* Hg2SiTe4 (I-4): r²SCAN+rVV10 Si–Te nearest-neighbor distance 2.53 Å, Hg–Te nearest-neighbor distance 2.83 Å
* titanium niobium arsenide Ti2NbAs2 (P4/mbm): r2SCAN Ti 3d projected DOS at the Fermi level (states/eV per Ti atom) 0.73, Nb 4d projected DOS at the Fermi level (states/eV per Nb atom) 1.04, As 4s projected DOS at the Fermi level (states/eV per As atom) 0.015, As 4p projected DOS at the Fermi level (states/eV per As atom) 0.12
* La3YN4 (P2/c): r2SCAN formation energy per atom -1.59 eV per atom
* TlCuMnCl6 (C2): r²SCAN+U+rVV10 electron effective mass mn* (density of states) 3.1 m_e, conduction band effective density of states Nc at 300 K 1.4e+20 cm^-3, energy of the next same-spin conduction band above the lowest conduction band 4.40 eV, separation between the spin-up and spin-down conduction band minima 0.41 eV, hole effective mass 1.2 m_e, DOS effective mass m*_DOS (holes) 1.6 m_e
* IrPt3 intermetallic (P4/nmm), 193Ir Mössbauer spectrum: r2SCAN δ(Ir) relative to metallic Ir -0.12 mm/s
* KCaCu2Cl6 (P-1): r²SCAN+U+rVV10 mean atoms-in-molecules (AIM) basin volume for K 21.0 Å³, mean atoms-in-molecules (AIM) basin volume for Ca 13.0 Å³, mean atoms-in-molecules (AIM) basin volume for Cu 16.8 Å³, mean atoms-in-molecules (AIM) basin volume for Cl 34.1 Å³
* CsPuCl6 (C2/m): r²SCAN+rVV10 shifted to the HSE06 gap static refractive index n(0) 1.87, electronic part of the relative permittivity (εel) 3.50, refractive index at a wavelength of 589 nm 2.00, long-wavelength birefringence 0.009, refractive-index anisotropy at 589 nm 0.030, direct absorption edge (α = 1 μm⁻¹) 2.37 eV
* cesium lutetium zinc selenide CsLuZnSe3 (Cmcm): r²SCAN+rVV10 a-axis electron effective mass 0.23 m_e, c-axis electron effective mass 1.2 m_e, electron m* (∥ b) 2.1 m_e
* RbAgPuCl6 (P-31c): r²SCAN+U volume magnetization μ0M 0.15 T
* YRh2Pt intermetallic (R-3m): r2SCAN ε2^inter(0.5 eV) 82, ε2^inter(0.75 eV) 87, ε2^inter(1 eV) 70, ε2^inter(1.25 eV) 55, ε2^inter(1.5 eV) 36, ε2^inter(2 eV) 26
* zirconium cobalt phosphide Zr2Co4P3 (P-62m): r2SCAN volume dependence of the magnetic moment, ∂ln m/∂ln V 6.63, K 216 GPa
* Ba6Au3O (Cmc21): r2SCAN principal EFG component Vzz at the O site 0.30 ×10²¹ V/m², electric field gradient asymmetry η at the oxygen nucleus 0.56, absolute value of the nuclear quadrupole coupling constant of oxygen 0.189 MHz, O NQR frequency ν_NQR (highest line) 0.054 MHz